rev-vdW-DF2 run on AlAs₂In₂P (space group Imm2) finished: calculated direct band gap = 0.449 eV
optPBE-vdW run on NiRh₅ (space group P3̄m1) finished: density of electronic states g(E) within roughly 0.2 eV on either side of the Fermi level = 1.540 states/eV per atom, spin polarisation in the vicinity of the Fermi level = -9.07 %, maximum atom-resolved spin moment = 0.501 Bohr magnetons
HSE12s run on AlCoMnPt (space group F4̄3m) finished: volume per atom = 14.2 A^3/atom
SevenNet-0 (machine-learned potential) run on GeNi₃Pt₃Si₂ (space group I4̄m2), under 6 GPa finished: volume per atom = 14.3 A^3/atom
DFT (PBEsol) run on CdSSeZn (space group P2/m) finished: density of electronic states g(E) within roughly 0.2 eV on either side of the Fermi level = 0.278 states/eV per atom
SevenNet-l3i5 (machine-learned potential) run on AsCu₃Se₃ (space group R3c) finished: volume per atom = 20.2 A^3/atom
DFT (PBEsol) run on KScTe₂ (space group P6₃/mmc) finished: density = 4.483 g cm⁻³, avg. NN distance rNN = 3.059 Å, lattice parameter along the a axis = 4.232 Å, cell parameter along the c axis = 16.20 Å, K-site bond length averaged over the 6 nearest neighbours = 3.452 Å
DFT (PBEsol) run on CsNa₂NbO₄ (space group I4̄2m) finished: C33 = 50.22 GPa, C44 = 15.35 GPa, νH = 0.302, polycrystalline longitudinal sound velocity = 4.078 km s⁻¹, shear sound speed (polycrystalline) = 2.172 km s⁻¹, θD from the mean sound velocity = 277.2 K
DFT (PBEsol) run on MgPbHg2Te4 (space group I-42m) finished: E_form = -0.27 eV per atom
MACE-MPA-0 (machine-learned potential) run on Al₆CoGa₂ (space group P6̄2m) finished: E_form = -0.16 eV per atom
EAM (force field) run on Ag₃Co₄Ni (space group R3̄m) finished: lowest optical-branch frequency at the BZ center (negative for an imaginary mode) = 67.50 cm⁻¹
DFT-LDA run on HgIn₄Te₃ (space group Cmmm) (remark: doubtful: it includes the strain energy of another functional's geometry) finished: configurational energy (P2/c ordering taken as zero) = 6.764 meV atom⁻¹